| Formula | Symmetry | System | Theory | Remark | Calculated band gap [eV] | measured |
|---|---|---|---|---|---|---|
| MgN2Zr | R-3m | - | LC-ωPBE | - | 6.90 | - |
| ZnSnSb2 | I-42d | +1.5% biaxial strain in the (110) plane, other dimensions held | HISS | - | 0.65 | unstrained ZnSnSb2 (chalcopyrite, I-42d): band gap 0.4 eV (298 K) |
| HfN4TiZr2 | Pmm2 | - | vdW-DF2 | - | 0.00 | - |
| NbPd8Ti3 | C2/m | - | LDA (VWN) | - | 0.00 | - |
| Al2BP3 | P3m1 | +3% uniaxial strain along [0001], other dimensions held | GW (G0W0 from HSE06) | - | 1.94 | - |
| magnesium metavanadate (MgV2O6) | C2/m | -3.6% uniaxial strain along [100], other dimensions held | GW (G0W0 from HSE06) | doubtful: a label or description may not fit the structure that was computed | 5.37 | - |
| Ca3S4Sr | Cmmm | - | DD-RSH-CAM | - | 4.20 | - |
| La3YO | Pm-3m | at 2 GPa | GGA-PBEsol | - | 0.00 | - |
| AlSi2 | P4/mmm | - | HSE | - | 0.00 | - |
| GeMoO2 | C2/m | - | HSE12s | - | 0.00 | - |
| strontium aluminum tantalate (Sr2AlTaO6) | I4/m | - | HLE16 | - | 3.67 | - |
| C2TiZr | R-3m | - | HSE | - | 0.00 | - |
| Al2CuPt2 | P3m1 | on the lattice of Ni2CuAl2 | MS-PBEl | - | 0.00 | - |
| LaMg2Zn2 | I4/mmm | - | HISS | - | 0.00 | - |
| AlInN4Sc2 | P3m1 | at 4 GPa | HSE | doubtful: the cell's symmetry or starting geometry may have kept it from a lower structure | 2.88 | - |
| Na4NbO12Ta3 | Im-3m | - | HSE | - | 3.51 | - |
| As2BaCa2OSr | I4mm | on the lattice of BaSrCa2Sb2O | r²SCAN | - | 1.37 | - |
| MoTeS4 | P2/m | +2% biaxial strain in the (100) plane | PBEsol+SOC | - | 0.00 | - |
| germanium disulphide (GeS2) | P63/mmc | - | r2SCAN+D3(BJ) | - | 0.00 | GeS2 (amorphous): optical gap 3.15 eV |
| CuHfS4Y | Imma | on the lattice of ScCuHfS4 | HSE | - | 0.75 | - |
| Hf2Ti2O | P-3m1 | - | HSE | - | 0.00 | - |
| Bi3Ga3Se2Te4 | P-1 | - | HSE | - | 0.28 | - |
| Ca3P2Sr | R-3m | - | HISS | - | 0.00 | - |
| Br4Cs3Li | Pm-3m | - | HSE06@PBE | - | 4.56 | - |